First-principles data

1. thermal atomic layer deposition of CoSi2 on the silicon-terminated (111) surface of CoSi2 from Co(N,N'-diisopropylacetamidinate)2 followed by SiH2I2, doses: 10 Pa for 2 s then 100 Pa for 10 s, with 5 s purges, iPr-amd: N,N'-diisopropylacetamidinate: a mean-field microkinetic model on r2SCAN+rVV10//rev-vdW-DF2 (worse than guessing on published processes) (remark: this model missed its lab check; growth from the precursor alone may be false; the precursor already loosens a ligand as it lands; the model has no sink for the precursor's carbon, so any that stays limits growth; the precursor may be bound too weakly, as this method favours another spin; saturation is unsure, as dense layers rebuild the surface; unlimited, CVD-like growth from an endless supply of gas, with solid C favoured; not yet steady) net Co growth per cycle (400 °C) 0.55 atoms/nm², net Si growth per cycle (400 °C) 0.98 atoms/nm²
2. thermal ALD of CoSi on the cobalt/silicon-terminated (100) face of CoSi with (TMEDA)CoCl2 in the first half-cycle and Si3H8 in the second, doses: 10 Pa for 2 s then 100 Pa for 10 s, with 5 s purges, tmeda: tetramethylethylenediamine: a mean-field microkinetic model on r2SCAN+rVV10//rev-vdW-DF2 (worse than guessing on published processes) (remark: this model missed its lab check; growth from the precursor alone may be false; the precursor already loosens a ligand as it lands; the model has no sink for the precursor's carbon, so any that stays limits growth; some by-products' volatility is assumed; the slab's lower magnetic state isn't used; self-limited growth, off the film's composition, with solid C favoured; the amount may depend on the film's assumed reach) net Co growth per cycle (400 °C) 14 atoms/nm², net Si growth per cycle (400 °C) 28 atoms/nm²